Simulation summary

Within rev-vdW-DF2 on r²SCAN+rVV10 geometries, the reaction Hf-O + HCl → Hf-Cl + H-O of one molecule with one Hf-O bond in amorphous HfAl$_{2}$O$_{5}$ network (lowest obtained in a survey of bonds of the same type) (remark: the same calculation in r2SCAN+rVV10 missed its lab check on reaction energies; a learned potential made the glass; the search is unsure in glasses with a metal; the attacked bond doesn't fully break) is found to have a net reaction energy E$_{rxn}$ (reference: molecule in vacuum and empty glass matrix, negative values favorable) of -0.58 eV. The reaction Si-O + HBr → Si-Br + H-O of one molecule with one Si-O bond in amorphous MgSiO$_{3}$ network (scission of one typical 1.62 Å bond, first shell of attacked Si: 4 O, of departing O: 1 Si + 2 Mg, O-centered angles involving this bond 100° and 141°) was studied in PBE0-D3(BJ) on r²SCAN+rVV10 geometries (remark: the same calculation in r2SCAN+rVV10 missed its lab check on reaction energies; a learned potential made the glass; other bonds change too; the search is unsure in glasses with a metal; the molecule falls apart with no barrier; the attacked bond doesn't fully break; includes a lasting rearrangement of the glass), where its net reaction energy E$_{rxn}$ (reference: molecule in vacuum and empty glass matrix, negative values favorable) equals 1.22 eV. The etch step (*Ge)GeF3 → *GeF + GeF2(g) (GeF2 leaving) on Ge(111), with one H on each top Ge atom (1.25 nm² cell) was studied in RPBE//r²SCAN+rVV10 (remark: r2SCAN+rVV10 missed its lab check on desorption), where its reaction energy (products separated) equals 0.46 eV. cyclo[C(CH$_{2}$CH$_{3}$)CH$_{2}$CH$_{2}$CH$_{2}$CH]* ⟶ cyclo[C(CH$_{2}$CH$_{3}$)CH$_{2}$CH$_{2}$CHCH]* + H* on Ni$_{2}$Al$_{3}$(10-11) with Al termination was studied in r²SCAN+rVV10//rev-vdW-DF2 (remark: not checked against measurements), where its reaction energy with each species adsorbed separately equals -0.07 eV. the reaction SiH4* → SiH3* + H* on Si-terminated IrSi(011) (axes b < a < c) precovered with 8.9 Cl per nm² (1.57 nm² cell) was studied in optB88-vdW//rev-vdW-DF2 (remark: not checked against measurements), where its reaction energy with each species adsorbed separately equals -1.12 eV. Within r²SCAN+rVV10//rev-vdW-DF2, the CHCCCHCO* fragmentation step giving CHCCCH* + CO* on an Rh(100) slab (remark: not checked against measurements) is found to have a reaction energy with each species adsorbed separately of -0.85 eV. the reaction N2H4* → 2 NH2* on Mo(110) precovered with 7.1 CO per nm² (1.12 nm² cell) was studied in RPBE//rev-vdW-DF2 (remark: not checked against measurements), where its reaction energy with each species adsorbed separately equals -2.25 eV. The etch step (*C)3CH + Cl(g) → (*C)3C• + HCl(g) (Cl• taking H) on diamond(111) with a full monolayer of H on the top C atoms, one each (in-plane supercell area: 0.88 nm2) was studied in RPBE//r²SCAN+rVV10 (remark: not checked against measurements; without the halogen atom's spin-orbit coupling), where its E$_{rxn}$, isolated reactants to isolated products equals -0.27 eV.